Q: What does GW (G0W0 from r²SCAN) give for AgCu2PS4 [Pmn21]?
A: The quasiparticle renormalization factor Z at the VBM is 0.72 and the quasiparticle weight at the conduction band minimum is 0.78.